Simulation summary

Ti2Nb3CN4 (space group P-6m2)
functional: r²SCAN+SOC
density of states N(E) averaged over approximately E_F ± 0.4 eV: 0.440 states/eV per atom

Mn4Pt2CuAg (space group C222)
functional: SOGGA11
remark: not the ground state
density of states N(E) averaged over approximately E_F ± 0.4 eV: 0.650 states/eV per atom
spin polarisation in the vicinity of the Fermi level: -29.18 %
maximum site-projected spin moment: 3.750 μ_B
mixing energy relative to Mn2PtCu and Mn2PtAg in the I-4m2 structure: 8.092 meV/atom

TiCo2Al2 (space group I4/mmm), Zr-for-Ti substitution (ZrTi), 1 in 5
functional: r2SCAN
density of states N(E) averaged over approximately E_F ± 0.4 eV: 0.726 states/eV per atom
spin polarisation in the vicinity of the Fermi level: -43.15 %
M_tot per cell: 18.52 μ_B
maximum site-projected spin moment: 1.630 μ_B

La2RhAl4Ge2 (space group C2/m)
functional: PBEsol
density of states N(E) averaged over approximately E_F ± 0.4 eV: 0.439 states/eV per atom

SrPd12 (space group Immm)
functional: HSE06
density of states N(E) averaged over approximately E_F ± 0.4 eV: 0.906 states/eV per atom

Ni2AuAgSn4 (space group C2/m), neutral Au-on-Ni antisite defect (AuNi), 32-atom cell
functional: HSE06
density of states N(E) averaged over approximately E_F ± 0.4 eV: 0.307 states/eV per atom

NbS (niobium(II) sulfide) (space group P3m1), Na-for-Nb substitution (NaNb), 1 in 18
functional: PBEsol
density of states N(E) averaged over approximately E_F ± 0.4 eV: 0.546 states/eV per atom

Ta2AgAl3 (space group P63/mmc), neutral Al-on-Ag antisite defect (AlAg), 36-atom cell
functional: HSE06
density of states N(E) averaged over approximately E_F ± 0.4 eV: 0.227 states/eV per atom

Nb8MoRh7 (space group I4mm), middle pair
functional: HSE06
density of states N(E) averaged over approximately E_F ± 0.4 eV: 0.717 states/eV per atom

Nb5Se4 (space group I4/m), Li-for-Nb substitution (LiNb) (7-fold site), 1 in 15
functional: GFN1-xTB (tight binding)
density of states N(E) averaged over approximately E_F ± 0.4 eV: 1.305 states/eV per atom

WPd12Sn3 (space group P4/mmm), Pt-for-Pd substitution (PtPd) (site 3 of 5), 4.17% Pt
functional: BEEF-vdW
density of states N(E) averaged over approximately E_F ± 0.4 eV: 0.520 states/eV per atom

BaSrMg2Si2 (space group P4mm), Sb-for-Si substitution (SbSi) (site 2 of 2), 1 in 16
functional: r2SCAN
remark: doubtful
density of states N(E) averaged over approximately E_F ± 0.4 eV: 0.207 states/eV per atom